Compound & Functional & Breaking C–C bond length in the transition state [angstrom] & Magnitude of the imaginary frequency at the transition state in the rigid-slab approximation [cm^-1] & q$_{Bader}$(ads) at the TS [e] & Zero-point energy correction to the forward activation energy [eV] \\
\hline
dissociation step *CHCCH(CH)O → *CHCHO + *CHC on the (100) facet of Rh & rev-vdW-DF2 & 1.94 & 609 & -0.90 & -0.08 \\